1. SbO$_2$ (I4$_1$/amd): SCAN (remark: doubtful: it includes the strain energy of another functional's geometry) relative total energy (C2/c phase taken as zero) 309.1 meV atom⁻¹
2. cubic NiAs$_2$: LDA (VWN) (remark: doubtful: it includes the strain energy of another functional's geometry) relative total energy (C2/c phase taken as zero) -140.2 meV atom⁻¹
3. alpha-cristobalite SiO2 (P41212): PBEsol relative total energy (C2/c phase taken as zero) -3.03 meV atom⁻¹
4. R-Nb$_2$O$_5$ (C2/m): LDA (remark: doubtful: it includes the strain energy of another functional's geometry) relative total energy (C2/c phase taken as zero) 23.58 meV atom⁻¹
5. Hf$_2$N$_2$O (P2$_1$/m): PBEsol relative total energy (C2/c phase taken as zero) 14.98 meV atom⁻¹